First-principles data

BaGeOF4 (Pbcm) / r²SCAN / elastic stiffness constant C44: 32.4 GPa / elastic stiffness constant C55: 11.4 GPa / elastic stiffness constant C66: 30.9 GPa
tetragonal RhRuNi2 (I-4m2, no. 119) / r²SCAN / ω_p: 5.65 eV / root-mean-square Fermi velocity: 3.92 ×10⁵ m/s / resistivity–mean free path product (ρλ): 6.44 ×10⁻¹⁶ Ω m² / minimum plasma frequency: 3.34 eV / largest principal value of ω_p: 6.51 eV / product of resistivity and electron mean free path along the most favourable axis: 5.05 ×10⁻¹⁶ Ω m²